First-principles data

r2SCAN predicts that a (010)-oriented AgCuLa₂ surface (Pmn2₁) (22.4 Å slab) has a density of states within about 0.2 eV of the Fermi level of 0.801 states/eV per atom.
PBEsol predicts that AgHg₄Pd₄ (I4/mmm) (remark: doubtful: the cell and its end members may not have kept one structure) has an energy of mixing from Hg4Ag5 and Hg4Pd5 in the I4/mmm structure of -17.12 meV/atom.
PBEsol gives a Ta_Hf center (site 1 of 2) in Hf₂O₈TiV (Pmmm) (substitution level 1/6) a lattice constant a of 3.083 Å, a lattice constant b of 6.591 Å, a lattice constant c of 6.617 Å, a mean distance from the doped site to its 6 nearest neighbours of 1.986 Å and a change in volume per atom of -0.313 %.
r2SCAN gives Si substituting for Ga (site 3 of 3) in Ga5AlP6 (P-4m2) (1 in 20) a computed widest gap near the Fermi level of 1.444 eV and a computed gap between filled and empty levels of 0.000 eV.
r2SCAN gives an As_N center (next to 6 Ta) in MoN₃Ta₂ (P6̄m2) (substitution level 1/12) a lattice constant a of 2.976 Å, a lattice constant c of 8.706 Å, a mean distance from the doped site to its 6 nearest neighbours of 2.384 Å and a change in volume per atom of 5.385 %.
r2SCAN predicts that AlAs₇Ga₇Si (P1) (dopants close together) (remark: doubtful) has an interaction energy of the pair (negative for attraction) of -0.015 eV.
r2SCAN+rVV10 predicts that Sb substituting for S (site 2 of 3) in Ge8S3Se5 (Pm) (1 in 6) (remark: doubtful) has a substitution energy of 1.52 eV.
LDA predicts that the (100) surface of Ga3P2As (C2/m) (11.8 Å film) has an ionization potential of 4.88 eV.
HSE06 predicts that the (001) surface of ZrTiN2 (I41/amd) (6.6 Å film) (remark: doubtful: it includes the strain energy of another functional's geometry) has a surface energy of 1.42 J/m2.
r2SCAN gives a (101)-oriented PtRh₂Sc₃ surface (P4/mmm) (9.1 Å slab) a density of states within about 0.2 eV of the Fermi level of 0.441 states/eV per atom.
PBEsol gives a Srᵢ⁰ center in CuO₆SrTe (P312) (27-atom supercell, elemental reference states) a formation energy of -5.69 eV.
HSE06 predicts that a (101̄0)-oriented CuGe₂Pt₃Sc₃ surface (P6̄2m) (17.0 Å slab) has a work function of 3.96 eV.
HISS gives a (112̄0)-oriented CaPt₄Sn₂Y surface (P6̄m2) (9.0 Å slab) (remark: doubtful: it includes the strain energy of another functional's geometry) a surface energy of 1.28 J/m2.
PET-OMat-S (machine-learned potential) gives a Ti_Cu⁰ center (site 2 of 2) in Al₆Cu₆Ti (C2/m) (26-atom supercell, elemental reference states) a formation energy of 0.97 eV.
PBEsol+SOC predicts that CrHfP (Pnma) has a computed band gap of 0.00 eV.
r2SCAN-L gives MoS₈Ta₂Zr (Pmm2) a density of states within about 0.4 eV of the Fermi level of 0.496 states/eV per atom and a largest spin moment on one atom of 0.006 μB.
r2SCAN predicts that GeMn₃ (R3̄m) has a volume of 13.5 Å³/atom.
r2SCAN gives a (112̄0)-oriented ordered Sn₀.₂₅Ge₀.₇₅ surface (R3̄) (10.3 Å slab) a work function of 4.68 eV.
optB88-vdW predicts that Au₆BiIn₂Sb₃ (Pm) (remark: doubtful: it includes the strain energy of another functional's geometry) has a formation energy of 0.01 eV/atom.
HSE12s gives the (010) surface of Ca2Ni (Pnma) (9.9 Å film) (remark: doubtful: it includes the strain energy of another functional's geometry) a surface energy of 0.68 J/m2.
AM05 gives K₃NiO₂ (P4₂/mnm) a computed gap between filled and empty levels of 0.000 eV.
HSE06 predicts that ordered ScIn₀.₅Ga₂Al₀.₅As₄ (Pm) has a mean distance from In to its 4 nearest neighbours of 2.604 Å and a mean distance from Sc to its 4 nearest neighbours of 2.609 Å.
r2SCAN gives a (010)-oriented Hg₃SSe₂ surface (Cc) (12.8 Å slab) an electron affinity of 5.01 eV.
PBEsol predicts that a (110)-oriented ordered PbSe₀.₅Te₀.₅ surface (P4/nmm) (9.4 Å slab) has an electron affinity of 3.83 eV.